First-principles data

Q: What does DFT-PBEsol give for Mg3Au6In intermetallic in P2_1/m, no. 11?
A: The bulk modulus K is 108 GPa.